crystal  system  method  remark  vacuum-level shift ΔE_vac from the unmodified surface, with the slab-interior potential as reference [eV]
initially bare Si(111), with adatoms and rest atoms (2×2), after adsorbing 3.9 HF per nm²  1.53 nm² cell  HSE06//r2SCAN+rVV10  a rebuilt layer, which a real surface needn't reach; r2SCAN+rVV10 missed its lab check on level shifts  0.62
initially bare (10-10)-oriented GaN after a surface uptake of 9.1 × 10¹⁴ HBr/cm²  0.99 nm² surface cell  HSE06//r2SCAN+rVV10  a rebuilt layer, which a real surface needn't reach  1.97
initially bare (110) surface of rutile SnO2 after exchanging 4.7 oxygen atoms per square nanometer for 2 bromine atoms apiece  1.29 nm² surface cell  rev-vdW-DF2//r2SCAN+rVV10  sensitive to the slab's thickness  -1.00
OH/H-terminated Ge(100)-(2×1), one OH and one H per dimer with the OH all on one side of the row, with 2.3 OH per nm² replaced by Cl  1.28 nm² surface cell  rev-vdW-DF2//r2SCAN+rVV10  r2SCAN+rVV10 missed its lab check on level shifts  0.66